crystal  symmetry  case  functional  remark  result
R-3m BaGeF6(01-12) on F-43m GaAs(110)  -  -  r²SCAN+rVV10 with HSE06 band edges  -  valence offset (film less substrate) -5.96 eV; conduction offset (film less substrate) 1.29 eV
Dy3 Fe1 Ge3  C2/m  partner: Mg(0001), face: (0 0 1)  r²SCAN+rVV10  -  work of adhesion to Mg(0001) by r2SCAN+rVV10 1.53 J/m²; wetting ratio with Mg(0001) by r2SCAN+rVV10 1.081
ordered Mg0.25Cd0.5Zn0.25Te  I-4  -  DFT-r2SCAN  -  bulk modulus 42 GPa
Pnma CoB(110) on P63/mmc Pr(0001)  -  -  r²SCAN+rVV10  -  work of separation 3.98 J/m²; shortest distance across 2.70 Å; contact potential 1.94 eV
Fm-3m YSb(100) on I-42d AgGaSe2(101)  -  -  r²SCAN+rVV10  -  shortest distance across 2.73 Å; interface dipole -0.764 eV
Pt3Si(11-1) on a Pd(111) substrate  -  -  r²SCAN+rVV10  -  work of separation 3.83 J/m²; shortest distance across 2.41 Å; contact potential 0.103 eV
NbP(101) on a BaBiO3(10-1) substrate  -  -  r²SCAN+rVV10  -  shortest distance across 1.61 Å; interface dipole 0.139 eV
1L-Bi2Te2S/1L-SnSe2  -  -  r²SCAN+rVV10 with HSE06 band edges  -  electron barrier from the lower sheet into the upper 0.0751 eV
Fm-3m NaF(100) on P42/mnm TiO2(100)  -  -  r²SCAN+rVV10  -  work of separation 0.219 J/m²; shortest distance across 2.68 Å; interface dipole -0.181 eV
P3121 BaZnO2(10-12) on P-4m2 AlGaAs2(100) [zincblende (110)], fit 2  -  -  r²SCAN+rVV10  -  work of separation 2.12 J/m²; shortest distance across 1.73 Å; interface dipole -1.73 eV
MnTiO3(01-12)/InGaO3(0001) heterostructure  -  -  r²SCAN+rVV10 with HSE06 band edges  -  valence offset (film less substrate) 1.91 eV; conduction offset (film less substrate) 1.97 eV
1L-PtTeSe/1L-PdSe2  -  -  r²SCAN+rVV10 with HSE06 band edges  this method failed a lab check: barrier for holes  hole barrier from the lower sheet into the upper -0.418 eV
CaO(100) on a CaSnF6(11-20) substrate  -  -  r²SCAN+rVV10  -  work of separation 0.773 J/m²; shortest distance across 2.00 Å; interface dipole -1.16 eV
CoSi(111) on a La2O2S(0001) substrate  -  -  r²SCAN+rVV10  -  shortest distance across 1.71 Å; interface dipole 2.17 eV
Zr2Se(010) on a LaAsTe(100) substrate  -  -  r²SCAN+rVV10  this method failed a lab check: work of separation  work of separation 1.18 J/m²
Im-3m Cs(111) on Fm-3m Cu(111)  -  -  r²SCAN+rVV10  -  work of separation 1.06 J/m²; shortest distance across 3.16 Å; contact potential -2.93 eV